Calculated properties

colusite Cu₁₃Ge₃MoS₁₆, (100) slab, terminated by 3 Cu (out of Cu₇Ge) over 8 S
functional: r2SCAN meta-GGA
E_vac − EF: 5.86 eV

Al₂Ag₂TeSe₃ [C2], Se monovacancy, 4c site (0.25, 0.27, 0.71)
functional: DD-RSH-CAM
(0/2+) defect level above the top of the valence band: 0.94 eV
(0/2+) defect level below the bottom of the conduction band: 1.77 eV
(−/0) defect level above the top of the valence band: 2.11 eV
(−/0) defect level below the bottom of the conduction band: 0.60 eV

SnIn₂MgAs₄ [I4̄2m], Mg monovacancy
functional: r²SCAN+rVV10 with HSE06 band edges
remark: further charges may be stable
zero-phonon energy for hole capture at a centre of charge +1: 0.46 eV
Franck–Condon relaxation energy on hole trapping by the +1 charge state: 0.40 eV
⟨ħω⟩ (h⁺ capture, initial q = +1): 8 meV
Huang–Rhys factor (lower bound) for hole capture in the +1 charge state: 47.8
classical hole capture barrier (q = +1): 0.00 eV

zinc-blende GaAs, Zn–Zn defect pair (Zn_Ga–Zn_Ga)
functional: r2SCAN meta-GGA
E_bind for Zn_Ga′ + Zn_Ga′ ⇌ (Zn_Ga-Zn_Ga)′′ (positive = bound): -0.29 eV